TaW2MoS8 (Pmm2) (+2.4% uniaxial strain along [100]) was studied in GGA-PBEsol, where its theoretical bandgap equals 0.00 eV. Within HSE, ordered Sn0.25Ge0.75Se (#8) (remark: doubtful: the step to a band edge, which was taken from another method's bands, may not hold here) is found to have a theoretical bandgap of 0.00 eV.